[r²SCAN on HSE06 geometries] 4H-SiC, Mg–C defect pair (Mg_Si–C_i), 4H polytype, charge +1, spin 1/2, on the quasi-cubic site of Si, about Cs symmetry, nucleus: C with 4 Si at 1.88 to 1.89 Å, 4.14 Å from the atom with the most spin: N↑ − N↓ in the atom's Voronoi cell = 0.032 electrons
[r²SCAN+rVV10] hydroxyl-terminated α-Al2O3(0001) (15.3 μ-OH/nm²), band of the O-H stretch of hydrogen-bonded OH bonded to two Al (2 modes per cell) at the reacting site before the step O-H* + (O)2MoF4* → (O)3MoF3* + HF (earlier: MoF6 binds at O-H and loses F as HF, then the grafted group loses F as HF to another O-H), 1.4 nm² surface cell (remark: such values missed their lab check in r2SCAN+rVV10): harmonic frequency ω of the band's lowest-frequency mode = 3646 1/cm, upper end of the band's harmonic frequency range = 3661 1/cm, harmonic infrared absorption frequency for surface-normal polarisation = 3661 1/cm, harmonic IR band position for light polarized parallel to the surface = 3652 1/cm